With HSE06 + SOC, we obtain for hole transport in rhombohedral CsPt2Se3 (R-3m, #166) a highest power factor over relaxation time (300 K) of 13 ×10¹⁰ W/(m K² s), a highest power factor over relaxation time (600 K) of 26 ×10¹⁰ W/(m K² s) and a highest power factor over relaxation time (900 K) of 37 ×10¹⁰ W/(m K² s).

Calculations on hole transport in trigonal CaCd2Sb2 (P-3m1, #164) with HSE06 + SOC yield a highest power factor over relaxation time (with a coefficient of at least 100 microvolt per K, 300 K) of 5.0 ×10¹⁰ W/(m K² s).

Calculations on hole transport in tetragonal Sr3TiO5 (I4/mcm, #140) with HSE06 + SOC yield a highest power factor over relaxation time (300 K) of 44 ×10¹⁰ W/(m K² s), a highest power factor over relaxation time (600 K) of 71 ×10¹⁰ W/(m K² s) and a highest power factor over relaxation time (900 K) of 84 ×10¹⁰ W/(m K² s).

With r²SCAN + SOC, we obtain for CB electrons in rhombohedral TlBiS2 (R-3m, #166) (remark: The undoped crystal's own electrons and holes change the coefficient by 10 μV/K or more up to 10¹⁹ per cm³ at 600 K and up to 10¹⁹ at 900 K, and the second set's often at heavier doping and lower temperature too. Those values hang on the gap, and on giving electrons and holes the same relaxation time. r2SCAN usually makes a gap too narrow. HSE06 gives these bands a gap of 0.27 eV) a highest power factor over relaxation time (300 K) of 5.2 ×10¹⁰ W/(m K² s), a highest power factor over relaxation time (600 K) of 20 ×10¹⁰ W/(m K² s) and a highest power factor over relaxation time (900 K) of 42 ×10¹⁰ W/(m K² s).

Calculations on hole transport in wurtz-kesterite Ag2CdSnS4 with r²SCAN + SOC (remark: The undoped crystal's own electrons and holes change the coefficient by 10 μV/K or more up to 10¹⁸ per cm³ at 900 K, and the second set's often at heavier doping and lower temperature too. Those values hang on the gap, and on giving electrons and holes the same relaxation time. r2SCAN usually makes a gap too narrow. HSE06 gives these bands a gap of 1.59 eV) yield a highest power factor over relaxation time (300 K) of 10 ×10¹⁰ W/(m K² s), a highest power factor over relaxation time (600 K) of 24 ×10¹⁰ W/(m K² s) and a highest power factor over relaxation time (900 K) of 33 ×10¹⁰ W/(m K² s).

Calculations on CB electrons in monoclinic AgCuTiTe3 (C2/m, #12) with r²SCAN + SOC (remark: The undoped crystal's own electrons and holes change the coefficient by 10 μV/K or more up to 10¹⁹ per cm³ at 300 K, up to 10²⁰ at 600 K and up to 10²¹ at 900 K, and the second set's often at heavier doping and lower temperature too. Those values, of which some even have their sign reversed, hang on the gap, and on giving electrons and holes the same relaxation time. r2SCAN usually makes a gap too narrow. HSE06 gives these bands a gap of 0.46 eV) yield a highest power factor over relaxation time (300 K) of 11 ×10¹⁰ W/(m K² s), a highest power factor over relaxation time (600 K) of 14 ×10¹⁰ W/(m K² s) and a highest power factor over relaxation time (900 K) of 11 ×10¹⁰ W/(m K² s).

With r²SCAN + SOC, we obtain for CB electrons in triclinic Ta3S5 (P1, #1) (remark: The undoped crystal's own electrons and holes change the coefficient by 10 μV/K or more up to 10²⁰ per cm³ at 300 K, up to 10²¹ at 600 K and up to 10²¹ at 900 K, and the second set's often at heavier doping and lower temperature too. Those values, of which some even have their sign reversed, hang on the overlap, and on giving electrons and holes the same relaxation time. r2SCAN can close a real gap. HSE06 gives these bands no gap) a highest power factor over relaxation time (300 K) of 5.1 ×10¹⁰ W/(m K² s), a highest power factor over relaxation time (600 K) of 6.8 ×10¹⁰ W/(m K² s) and a highest power factor over relaxation time (900 K) of 3.6 ×10¹⁰ W/(m K² s).

With HSE06 + SOC, we obtain for electrons in Sr2RhTaO6 (I4/m) a highest power factor over relaxation time (300 K) of 14 ×10¹⁰ W/(m K² s), a highest power factor over relaxation time (600 K) of 36 ×10¹⁰ W/(m K² s) and a highest power factor over relaxation time (900 K) of 66 ×10¹⁰ W/(m K² s).

With HSE06 + SOC, we obtain for CB electrons in monoclinic TeO2 (C2/c, #15) a highest power factor over relaxation time (with a coefficient of at least 100 microvolt per K, 600 K) of 23 ×10¹⁰ W/(m K² s).

Calculations on CB electrons in orthorhombic LiTaO3 (Cmcm, #63) with HSE06 + SOC yield a highest power factor over relaxation time (300 K) of 8.1 ×10¹⁰ W/(m K² s), a highest power factor over relaxation time (600 K) of 24 ×10¹⁰ W/(m K² s) and a highest power factor over relaxation time (900 K) of 44 ×10¹⁰ W/(m K² s).

With HSE06, we obtain for CB electrons in monoclinic Er2Si2O7 (C2/m, #12) a highest power factor over relaxation time (300 K) of 2.9 ×10¹⁰ W/(m K² s), a highest power factor over relaxation time (600 K) of 8.0 ×10¹⁰ W/(m K² s) and a highest power factor over relaxation time (900 K) of 14 ×10¹⁰ W/(m K² s).

With r²SCAN + SOC, we obtain for hole transport in monoclinic Cu2CdGeSeS3 (Cm, #8) (remark: The undoped crystal's own electrons and holes change the coefficient by 10 μV/K or more up to 10¹⁸ per cm³ at 600 K and up to 10¹⁹ at 900 K, and the second set's often at heavier doping and lower temperature too. Those values, of which some even have their sign reversed, hang on the gap, and on giving electrons and holes the same relaxation time. r2SCAN usually makes a gap too narrow. HSE06 gives these bands a gap of 1.40 eV) a highest power factor over relaxation time (300 K) of 18 ×10¹⁰ W/(m K² s), a highest power factor over relaxation time (600 K) of 50 ×10¹⁰ W/(m K² s) and a highest power factor over relaxation time (900 K) of 76 ×10¹⁰ W/(m K² s).